With r²SCAN+SOC, we obtain for BaAgCuAs2 (space group I-4m2) a formation energy from the elements of -0.6 eV atom⁻¹.

Calculations on WPdNi2Ge2 (space group P4mm) with rMS-RPBEl (remark: doubtful: it includes the strain energy of another functional's geometry) yield a formation energy from the elements of -0.2 eV atom⁻¹.

With LDA, we obtain for Hf2TaSe4Te2 (space group P3m1) (remark: doubtful: it includes the strain energy of another functional's geometry) a formation energy from the elements of -1.0 eV atom⁻¹.

With optB86b-vdW, we obtain for Zr2RuIn (space group P4/mmm) a formation energy from the elements of -0.4 eV atom⁻¹.

With SOGGA, we obtain for Ti3VCN (space group Imm2) (remark: doubtful: it includes the strain energy of another functional's geometry) a formation energy from the elements of -1.0 eV atom⁻¹.

Calculations on Mo3S3Se2Te (space group Cm) with HSE06+D3(BJ) yield a formation energy from the elements of -0.8 eV atom⁻¹.

Calculations on MnCu4In (space group F-43m) with PET-OMat-S (machine-learned potential) yield a formation energy from the elements of 0.0 eV atom⁻¹.

Calculations on BeAg2SnTe4 (space group I-42m) with MS-B86bl (remark: doubtful: it includes the strain energy of another functional's geometry) yield a formation energy from the elements of -0.2 eV atom⁻¹.

With LDA, we obtain for RbBa2TaO5 (space group Immm) (remark: doubtful: it includes the strain energy of another functional's geometry) a formation energy from the elements of -3.0 eV atom⁻¹.

With r2SCAN, we obtain for HfTiAu (space group P4/nmm) a formation energy from the elements of -0.4 eV atom⁻¹.

Calculations on Pt10InSn (space group C2/m) with PET-MAD-S 1.6 (machine-learned potential) yield a formation energy from the elements of -0.2 eV atom⁻¹.

Calculations on TiHf4AlC2 (space group P-6m2) with HSE06 yield a formation energy from the elements of -0.6 eV atom⁻¹.

Calculations on ZrTiSi2 (space group Amm2) with r2SCAN yield a formation energy from the elements of -0.9 eV atom⁻¹.

Calculations on Sb2TlO4F (space group C2/m) with LDA (remark: doubtful: it includes the strain energy of another functional's geometry) yield a formation energy from the elements of -1.5 eV atom⁻¹.

Calculations on BaAu2GaGe (space group I-4m2) with mBEEF yield a formation energy from the elements of -0.7 eV atom⁻¹.

With r2SCAN, we obtain for In3Ga3As2P4 (space group Pmm2) a formation energy from the elements of -0.4 eV atom⁻¹.

With r²SCAN-L, we obtain for Cd4Hg4S7Se (space group P3m1) (remark: doubtful: it includes the strain energy of another functional's geometry) a formation energy from the elements of -0.5 eV atom⁻¹.

With BEEF-vdW, we obtain for LuCd2 (space group P6/mmm) a formation energy from the elements of -0.2 eV atom⁻¹.

Calculations on Na3LuBr6 (space group R3) with r2SCAN yield a formation energy from the elements of -2.0 eV atom⁻¹.

With SCAN+rVV10, we obtain for In2Ga2AlP5 (space group I-4m2) a formation energy from the elements of -0.4 eV atom⁻¹.

Calculations on Mg2ZrS4 (space group C2/m) with PBEsol yield a formation energy from the elements of -1.4 eV atom⁻¹.

With TM, we obtain for Sr4GeSI2 (space group P2/m) a formation energy from the elements of -1.5 eV atom⁻¹.

Calculations on In4GeBi2S (space group I-42m) with PBEsol yield a formation energy from the elements of 0.0 eV atom⁻¹.

Calculations on MgLaPtAu (space group R3m) with r²SCAN+SOC yield a formation energy from the elements of -0.9 eV atom⁻¹.